Calculated properties

PBE run on Mg(001) (Fm-3m, cubic), 6.8 Å film finished: WF = 3.38 eV [measured: Mg (phase not stated): work function = 3.66 eV (polycrystal or average over low-index faces)]
PBE run on RuNbSb half-Heusler(110), 10.9 Å film finished: WF = 4.14 eV